[HSE06 hybrid DFT] tetragonal CrPt6Sb in No. 123, neutral vacancy on the platinum sublattice (V(Pt)) (next to 8 Pt and 4 Sb), 32-atom cell, from the pure elements (remark: doubtful: it includes the strain energy of another functional's geometry): formation energy E_f = 0.51 eV